Calculations on In3Au3AlAs7 [R3m] with DFT (r2SCAN) yield a volume of 25.7 Å3/atom.

With DFT (PBEsol), we obtain for La2Se2Po [#12] a maximum zone-centre vibrational frequency of the computational cell of 173.5 cm^-1.